Calculated properties

r2SCAN run on Li2PtIrTe4 in P-3m1 finished: ΔE_f = -0.6 eV per atom
r2SCAN+rVV10 run on rhombohedral TlSbTe2 (thallium antimony ditelluride) in R-3m finished: ΔE_f = -0.2 eV per atom
r2SCAN run on tetragonal Co2ScGe2 in I4/mmm finished: ΔE_f = -0.5 eV per atom
PBE run on AgPO3 in R3 finished: ΔE_f = -1.5 eV per atom
PBE0 run on orthorhombic GeSiH2Cl6 in Pmn21 finished: ΔE_f = -0.9 eV per atom
r2SCAN+rVV10 run on trigonal AgBiS2 (silver bismuth sulphide) in P3121 finished: ΔE_f = -0.3 eV per atom; vs experiment: AgBiS2 (phase not stated): formation enthalpy = -118.6 kJ/mol (298 K, EMF)
r2SCAN run on cubic SnNiMgLi in F-43m finished: ΔE_f = -0.3 eV per atom
r2SCAN+U+rVV10 run on triclinic MoNaCl6 in P-1 finished: ΔE_f = -1.2 eV per atom